Calculated properties

DFT (r2SCAN) run on K4Mg25 (space group I-43m) finished: shear modulus = 11 GPa, Young's modulus = 29 GPa
DFT (r2SCAN) run on Ba5Ru6O24 (space group P-1) finished: shear modulus = 12 GPa, Young's modulus = 33 GPa
DFT (r2SCAN) run on CuZnSc2GaO6 (space group P21/m) finished: shear modulus = 51 GPa, Young's modulus = 138 GPa
DFT (r2SCAN) run on KCuCO3 (space group Cmce) finished: shear modulus = 18 GPa, Young's modulus = 46 GPa
DFT (r2SCAN) run on LaCo9Si4 (space group I4/mcm) finished: shear modulus = 78 GPa, Young's modulus = 207 GPa
r2SCAN+rVV10 run on VO2F (space group Pcca) finished: shear modulus = 28 GPa, Young's modulus = 73 GPa
DFT (PBEsol) run on W2Ru3Os3 (space group P-3m1) finished: shear modulus = 210 GPa, Young's modulus = 531 GPa
r2SCAN+rVV10 run on Li2MgBr4 (space group Cmmm) finished: shear modulus = 16 GPa, Young's modulus = 40 GPa
DFT (r2SCAN) run on SrCa2Al6C6 (space group Pnma) finished: shear modulus = 99 GPa, Young's modulus = 238 GPa
DFT (r2SCAN) run on LiWAsO6 (space group P42nm) finished: shear modulus = 90 GPa, Young's modulus = 229 GPa
DFT (r2SCAN) run on HfTi2Ga (space group Cmcm) finished: shear modulus = 44 GPa, Young's modulus = 117 GPa
DFT (r2SCAN) run on BaTh5N6 (space group C2/m) finished: shear modulus = 77 GPa, Young's modulus = 198 GPa
DFT (r2SCAN) run on Fe6GeSb3 (space group P63/m) finished: shear modulus = 24 GPa, Young's modulus = 66 GPa
DFT (r2SCAN) run on Co2ZnB2 (space group Pmmn) finished: shear modulus = 106 GPa, Young's modulus = 273 GPa
r2SCAN+rVV10 run on VO2F·H2O (space group P1) finished: shear modulus = 29 GPa, Young's modulus = 70 GPa
DFT (r2SCAN) run on Ca2ZnAl2GeSi2 (space group P3m1) finished: shear modulus = 41 GPa, Young's modulus = 101 GPa